First-principles data

NiLiAsO4 (Imma, no. 74)
functional: r2SCAN+U
remark: without scattering by spins
lattice thermal conductivity along a at 300 K by the Boltzmann equation in r2SCAN+U: 13.78 W/(m K)
lattice thermal conductivity along b at 300 K by the Boltzmann equation in r2SCAN+U: 8.90 W/(m K)
lattice thermal conductivity along c at 300 K by the Boltzmann equation in r2SCAN+U: 10.04 W/(m K)
lattice thermal conductivity in its best direction at 300 K by the Boltzmann equation in r2SCAN+U: 13.78 W/(m K)
mean lattice thermal conductivity with one isotope of each element at 300 K by the Boltzmann equation in r2SCAN+U: 11.03 W/(m K)

O'3-NiNaO2
functional: r2SCAN+U
remark: without scattering by spins
lattice thermal conductivity along a at 300 K by the Boltzmann equation in r2SCAN+U: 13.19 W/(m K)
lattice thermal conductivity along b at 300 K by the Boltzmann equation in r2SCAN+U: 30.22 W/(m K)
lattice thermal conductivity along c at 300 K by the Boltzmann equation in r2SCAN+U: 8.60 W/(m K)
lattice thermal conductivity in its best direction at 300 K by the Boltzmann equation in r2SCAN+U: 30.22 W/(m K)
mean lattice thermal conductivity with one isotope of each element at 300 K by the Boltzmann equation in r2SCAN+U: 17.58 W/(m K)

CuNb2O6 (Pbcn)
functional: r2SCAN+U
remark: without scattering by spins
lattice thermal conductivity along a at 300 K by the Boltzmann equation in r2SCAN+U: 3.35 W/(m K)
lattice thermal conductivity along b at 300 K by the Boltzmann equation in r2SCAN+U: 5.17 W/(m K)
lattice thermal conductivity along c at 300 K by the Boltzmann equation in r2SCAN+U: 4.96 W/(m K)
lattice thermal conductivity in its best direction at 300 K by the Boltzmann equation in r2SCAN+U: 5.17 W/(m K)
mean lattice thermal conductivity with one isotope of each element at 300 K by the Boltzmann equation in r2SCAN+U: 4.53 W/(m K)

BaCu(SeO3)2 (C2/c)
functional: r2SCAN+U
remark: without scattering by spins
lattice thermal conductivity along a at 300 K by the Boltzmann equation in r2SCAN+U: 1.11 W/(m K)
lattice thermal conductivity along b at 300 K by the Boltzmann equation in r2SCAN+U: 1.99 W/(m K)
lattice thermal conductivity along c at 300 K by the Boltzmann equation in r2SCAN+U: 1.55 W/(m K)
lattice thermal conductivity in its best direction at 300 K by the Boltzmann equation in r2SCAN+U: 1.99 W/(m K)
mean lattice thermal conductivity with one isotope of each element at 300 K by the Boltzmann equation in r2SCAN+U: 1.55 W/(m K)

TiNiLiO4 (C2/c, no. 15)
functional: r2SCAN+U
remark: without scattering by spins
lattice thermal conductivity along a at 300 K by the Boltzmann equation in r2SCAN+U: 9.83 W/(m K)
lattice thermal conductivity along b at 300 K by the Boltzmann equation in r2SCAN+U: 6.62 W/(m K)
lattice thermal conductivity along c at 300 K by the Boltzmann equation in r2SCAN+U: 11.16 W/(m K)
lattice thermal conductivity in its best direction at 300 K by the Boltzmann equation in r2SCAN+U: 11.36 W/(m K)
mean lattice thermal conductivity with one isotope of each element at 300 K by the Boltzmann equation in r2SCAN+U: 8.26 W/(m K)

α-Cu3V2O8 (P-1)
functional: r2SCAN+U
remark: without scattering by spins
lattice thermal conductivity along a at 300 K by the Boltzmann equation in r2SCAN+U: 3.29 W/(m K)
lattice thermal conductivity along b at 300 K by the Boltzmann equation in r2SCAN+U: 2.16 W/(m K)
lattice thermal conductivity along c at 300 K by the Boltzmann equation in r2SCAN+U: 3.10 W/(m K)
lattice thermal conductivity in its best direction at 300 K by the Boltzmann equation in r2SCAN+U: 4.13 W/(m K)
mean lattice thermal conductivity with one isotope of each element at 300 K by the Boltzmann equation in r2SCAN+U: 2.83 W/(m K)

MgCrVP2O10H2 (P-1, no. 2)
functional: r2SCAN+U
remark: without scattering by spins
lattice thermal conductivity along a at 300 K by the Boltzmann equation in r2SCAN+U: 11.93 W/(m K)
lattice thermal conductivity along b at 300 K by the Boltzmann equation in r2SCAN+U: 13.30 W/(m K)
lattice thermal conductivity along c at 300 K by the Boltzmann equation in r2SCAN+U: 10.02 W/(m K)
lattice thermal conductivity in its best direction at 300 K by the Boltzmann equation in r2SCAN+U: 13.37 W/(m K)
mean lattice thermal conductivity with one isotope of each element at 300 K by the Boltzmann equation in r2SCAN+U: 11.27 W/(m K)

Ruddlesden-Popper Fe2Sr3O6
functional: r2SCAN+U
remark: without scattering by spins
lattice thermal conductivity along a at 300 K by the Boltzmann equation in r2SCAN+U: 5.56 W/(m K)
lattice thermal conductivity along b at 300 K by the Boltzmann equation in r2SCAN+U: 5.56 W/(m K)
lattice thermal conductivity along c at 300 K by the Boltzmann equation in r2SCAN+U: 4.24 W/(m K)
lattice thermal conductivity in its best direction at 300 K by the Boltzmann equation in r2SCAN+U: 5.56 W/(m K)
mean lattice thermal conductivity with one isotope of each element at 300 K by the Boltzmann equation in r2SCAN+U: 5.13 W/(m K)

V2Mg2CuO8 (P21/c, no. 14)
functional: r2SCAN+U
remark: without scattering by spins
lattice thermal conductivity along a at 300 K by the Boltzmann equation in r2SCAN+U: 7.07 W/(m K)
lattice thermal conductivity along b at 300 K by the Boltzmann equation in r2SCAN+U: 7.18 W/(m K)
lattice thermal conductivity along c at 300 K by the Boltzmann equation in r2SCAN+U: 5.99 W/(m K)
lattice thermal conductivity in its best direction at 300 K by the Boltzmann equation in r2SCAN+U: 7.18 W/(m K)
mean lattice thermal conductivity with one isotope of each element at 300 K by the Boltzmann equation in r2SCAN+U: 6.61 W/(m K)

spinel ZnFe2O4 (Fd-3m)
functional: r2SCAN+U
remark: without scattering by spins
lattice thermal conductivity along a at 300 K by the Boltzmann equation in r2SCAN+U: 19.81 W/(m K)
lattice thermal conductivity along b at 300 K by the Boltzmann equation in r2SCAN+U: 19.81 W/(m K)
lattice thermal conductivity along c at 300 K by the Boltzmann equation in r2SCAN+U: 19.81 W/(m K)
lattice thermal conductivity in its best direction at 300 K by the Boltzmann equation in r2SCAN+U: 19.81 W/(m K)
mean lattice thermal conductivity with one isotope of each element at 300 K by the Boltzmann equation in r2SCAN+U: 20.13 W/(m K)
experimental value: thermal conductivity 6.28 W/(m K) (spinel, 298 K, approximate)

Fe2GeO5 (P-1, no. 2)
functional: r2SCAN+U
remark: without scattering by spins
lattice thermal conductivity along a at 300 K by the Boltzmann equation in r2SCAN+U: 9.04 W/(m K)
lattice thermal conductivity along b at 300 K by the Boltzmann equation in r2SCAN+U: 7.31 W/(m K)
lattice thermal conductivity along c at 300 K by the Boltzmann equation in r2SCAN+U: 8.65 W/(m K)
lattice thermal conductivity in its best direction at 300 K by the Boltzmann equation in r2SCAN+U: 9.95 W/(m K)
mean lattice thermal conductivity with one isotope of each element at 300 K by the Boltzmann equation in r2SCAN+U: 8.33 W/(m K)

TcNiSb2O6 (C2/c, no. 15)
functional: r2SCAN+U
remark: without scattering by spins
lattice thermal conductivity along a at 300 K by the Boltzmann equation in r2SCAN+U: 4.91 W/(m K)
lattice thermal conductivity along b at 300 K by the Boltzmann equation in r2SCAN+U: 4.28 W/(m K)
lattice thermal conductivity along c at 300 K by the Boltzmann equation in r2SCAN+U: 5.33 W/(m K)
lattice thermal conductivity in its best direction at 300 K by the Boltzmann equation in r2SCAN+U: 5.46 W/(m K)
mean lattice thermal conductivity with one isotope of each element at 300 K by the Boltzmann equation in r2SCAN+U: 4.78 W/(m K)